| Formula | Space group | Case | Functional | Remark | E<sub>surf</sub> [J/m²] |
|---|---|---|---|---|---|
| Fe2Co3Ga | P-3m1 | (10-10) surface, 6.9 Å film | PET-OMat-S (machine-learned potential) | - | 2.37 |
| Sc2S2Te | Immm | (010) surface, 12.6 Å film | r2SCAN | - | 0.42 |
| Lu<sub>2</sub>TlF<sub>7</sub>(100) | Cmmm, #65 | film 10.3 angstroms in thickness | PBEsol | - | 0.41 |
| BaSrW<sub>2</sub>O<sub>8</sub>(100) | I-4m2, #119 | film 7.8 angstroms in thickness | r2SCAN+rVV10 | doubtful: it includes the strain energy of another functional's geometry | 0.42 |
| Pd2Cu7 | P-31m | (11-20) surface, 4.5 Å film | HSE06 | doubtful: it includes the strain energy of another functional's geometry | 1.45 |
| Hf<sub>2</sub>TiSi<sub>2</sub>(100) | P4/mbm, #127 | film 10.1 angstroms in thickness | HSE06 | doubtful: it includes the strain energy of another functional's geometry | 2.62 |
| BaLaPd2P2 | P-3m1 | (11-20) surface, 10.5 Å film | r2SCAN+SOC | doubtful: it includes the strain energy of another functional's geometry | 1.14 |
| W<sub>2</sub>TiSiC<sub>4</sub>(11-20) | P3m1, #156 | film 8.0 angstroms in thickness | optPBE-vdW | doubtful: it includes the strain energy of another functional's geometry | 1.98 |
| Pd8In | I4/mmm | (110) surface, 11.8 Å film | HSE06 | doubtful: it includes the strain energy of another functional's geometry | 1.43 |
| Hf<sub>2</sub>Nb<sub>2</sub>C<sub>3</sub>(001) | C2/m, #12 | film 10.7 angstroms in thickness | PET-OMat-S (machine-learned potential) | - | 1.94 |
| TaVSi(100) | P4/nmm, #129 | film 5.3 angstroms in thickness | PET-OMat-S (machine-learned potential) | - | 2.73 |
| nickel monoaluminide (NiAl) | P3m1, #156 | (11-20) slab, film 5.4 angstroms in thickness | LDA | doubtful: it includes the strain energy of another functional's geometry | 1.90 |
| Rh<sub>3</sub>Si(101) | I4/mcm, #140 | film 6.5 angstroms in thickness | HSE06 | doubtful: it includes the strain energy of another functional's geometry | 2.09 |
| CdSn2As2 | R-3m | (11-20) surface, 6.1 Å film | PET-OMAD-S (machine-learned potential) | - | 0.60 |
| W<sub>4</sub>Mo<sub>5</sub>(110) | I4/mmm, #139 | film 6.7 angstroms in thickness | SOGGA | doubtful: it includes the strain energy of another functional's geometry | 3.53 |
| Ga7Al3 | C2/m | (110) surface, 7.7 Å film | r2SCAN+D4 | - | 0.72 |
| Ba<sub>5</sub>Bi<sub>2</sub>O<sub>2</sub>(010) | C2/m, #12 | film 5.5 angstroms in thickness | N12 | doubtful: it includes the strain energy of another functional's geometry | 0.31 |
| BaZnSe<sub>2</sub>(001) | Pnma, #62 | film 7.6 angstroms in thickness | PBEsol | - | 0.53 |
| YTiIr2Al | I-4m2 | (100) surface, 4.0 Å film | r2SCAN | - | 1.74 |
| Ca<sub>3</sub>ZnAl<sub>3</sub>Ge<sub>2</sub>(10-10) | P-62m, #189 | film 18.1 angstroms in thickness | HSE06 | doubtful: it includes the strain energy of another functional's geometry | 0.92 |
| Ta<sub>2</sub>NbW<sub>5</sub>(100) | I4/mmm, #139 | film 4.5 angstroms in thickness | HSE12s | doubtful: it includes the strain energy of another functional's geometry | 3.40 |
| La<sub>5</sub>AuSn<sub>2</sub>(010) | Pbam, #55 | film 12.8 angstroms in thickness | BEEF-vdW | doubtful: it includes the strain energy of another functional's geometry | 0.93 |
| La<sub>3</sub>RhAl<sub>3</sub>Sn<sub>2</sub>(10-10) | P-62m, #189 | film 12.9 angstroms in thickness | r2SCAN+SOC | doubtful: it includes the strain energy of another functional's geometry | 0.86 |
| Pt<sub>2</sub>PdB(100) | Cmcm, #63 | film 6.7 angstroms in thickness | HSE12s | doubtful: it includes the strain energy of another functional's geometry | 1.43 |